1. Zn4FeSc2Ge2 (space group #139), (110)-layered antiferromagnetic order: HSE06 net moment 0.00 μB/atom
2. GdAlH6 (space group R-3m): WC net moment 0.88 μB/atom
3. manganese pyroarsenate (space group #12), FM spin arrangement: PBEsol net moment 0.91 μB/atom
4. CoFeTaTi (space group #216): HSE06 (remark: doubtful) net moment 0.46 μB/atom
5. anti-ThCr2Si2-type BiGd2O2, -1% biaxial strain parallel to (001): HSE12s net moment 2.81 μB/atom
6. Nb2MnTe4 (space group C2/m), spins parallel: r2SCAN net moment 0.65 μB/atom
7. Cu2LiF4 (space group #227): r2SCAN net moment 0.14 μB/atom
8. manganese tetraboride (space group #58), +3% biaxial strain parallel to (100): MS0 net moment 0.13 μB/atom
9. CoAl2SeO8 (space group Cmmm), on the lattice of CoAl2TeO8: PBEsol net moment 0.08 μB/atom
10. CoOF (space group P41212), spins up-down-up-down: r2SCAN net moment 0.00 μB/atom
11. Pd3NiAu2 (space group P4/mmm): r2SCAN net moment 0.26 μB/atom
12. Ta2FeBa3O9 (space group #164), -1.5% biaxial strain parallel to (0001): PBEsol net moment 0.27 μB/atom
13. MgRh2CoC (space group P4/mmm): MS-B86bl net moment 0.22 μB/atom
14. CoC4N2H4I2 (space group #65): r2SCAN+rVV10 net moment 0.08 μB/atom
15. Fe4O5 (space group #87): HSE06 net moment 2.00 μB/atom
16. FeHf2N (space group #194), fixed Hf2GaN cell: PBEsol+SOC net moment 0.28 μB/atom
17. MoCrSrO6 (space group #8): r2SCAN-L net moment 0.22 μB/atom
18. Ba2HfFeO6 (space group Fm-3m): HSE12 net moment 0.20 μB/atom
19. Pd4NiIr (space group #38), +1.5% biaxial (001) strain at constant perpendicular cell length: PBEsol net moment 0.34 μB/atom
20. CuCo (space group #166): r2SCAN net moment 0.88 μB/atom
21. CoC4N2H4Br2 (space group Cmmm): r2SCAN+rVV10 net moment 0.23 μB/atom
22. RuCo3Ni3 (space group R3m): r2SCAN net moment 1.21 μB/atom
23. Rh3Ni2 (space group R-3m): r2SCAN net moment 0.50 μB/atom
24. CoZrLiSi (space group #131): PBEsol net moment 0.10 μB/atom